Calculated properties

mBEEF predicts that GaNbO4 in I-4 has a theoretical bandgap energy of 5.39 eV. TPSS predicts that ordered Sn0.25Ge0.75 in P-4m2 (+1% (001) biaxial strain) has a V/N of 27.0 Å³ per atom.